Crystal & Symmetry & System & Functional & Distance from N to Al (the 4 nearest Al) [Å] & Stretching force constant between N and Al (the 4 nearest Al) [eV/Å²] \\
\hline
zinc blende aluminum phosphide & F-43m & N$_\text{P}$, uncharged & r²SCAN & 2.01 & 3.6 \\